Q: What does r2SCAN give for NbW₄Mo intermetallic (space group C2/m) (uniaxial strain ε = +1.5% along [010])?
A: The lowest zone-centre optic mode frequency (negative when imaginary) is 151.8 cm⁻¹.

Q: What does PBEsol give for Sn₄CGe₃ (space group P4̄m2)?
A: The lowest zone-centre optic mode frequency (negative when imaginary) is 41.43 cm⁻¹.

Task: estimate the LDA result for ordered In₀.₅Ga₀.₅Te (space group I4/mcm).
Answer: lowest zone-centre optic mode frequency (negative when imaginary) -45.31 cm⁻¹

Task: estimate the r2SCAN+D3(BJ)-ATM result for AlP (space group P42/mnm).
Answer: lowest zone-centre optic mode frequency (negative when imaginary) 45.85 cm⁻¹, average high-frequency dielectric constant 7.102, zero-frequency electronic refractive index (directional average) 2.665 and birefringence (ne − no) -0.043
Experiment gives AlP (F-43m) an electronic permittivity of 7.5 (300 K). Experiment gives AlP (zincblende, F-43m) a refractive index of 3 (at 500 nm).

Task: estimate the PBEsol result for barium zinc tungstate (space group Fm3̄m) (biaxially strained by +1.2% in the (110) plane).
Answer: lowest zone-centre optic mode frequency (negative when imaginary) 96.41 cm⁻¹

Task: estimate the rVV10 result for 1T-silicon ditelluride ((0001) biaxial strain, ε∥ = +2.4%, ε⊥ = 0).
Answer: lowest zone-centre optic mode frequency (negative when imaginary) 72.30 cm⁻¹

Q: What does r2SCAN give for Sn2Ge3SiN8 (space group R3m) (-1.5% uniaxial strain along [0001])?
A: The lowest zone-centre optic mode frequency (negative when imaginary) is 120.6 cm⁻¹, the average lattice thermal conductivity at 300 K is 16.00 W/(m K), the lattice thermal conductivity κ⊥ (normal to c) at 300 K is 14.88 W/(m K), the lattice contribution to the c-axis thermal conductivity at 300 K is 18.24 W/(m K) and the Tr(κL)/3 at 300 K with zero isotopic mass variance is 16.52 W/(m K).

Task: estimate the r2SCAN+D3(BJ)-ATM result for CsRbGeBr4 (space group I4mm).
Answer: lowest zone-centre optic mode frequency (negative when imaginary) -39.83 cm⁻¹, average high-frequency dielectric constant 4.726 and zero-frequency electronic refractive index (directional average) 2.174

Task: estimate the GFN1-xTB (tight binding) result for ordered Si₀.₅Ge₀.₅ (space group Fmmm).
Answer: lowest zone-centre optic mode frequency (negative when imaginary) 86.24 cm⁻¹

Task: estimate the PBEsol result for W₂RuNi intermetallic (space group P4/mmm).
Answer: lowest zone-centre optic mode frequency (negative when imaginary) 111.7 cm⁻¹, phonon-induced electrical resistivity parallel to the basal plane at 300 K 13.12 uOhm cm, ρph(300 K) along c 14.02 uOhm cm, electron-phonon coupling strength λ 0.423 and electronic mean free path at T = 300 K 7.728 nm

Q: What does PET-OMat-S (machine-learned potential) give for AuNi2In (space group I-4m2)?
A: The lowest zone-centre optic mode frequency (negative when imaginary) is 108.2 cm⁻¹.

Task: estimate the PBEsol result for Mg₂SnGeAs₄ (space group I4̄).
Answer: lowest zone-centre optic mode frequency (negative when imaginary) 59.36 cm⁻¹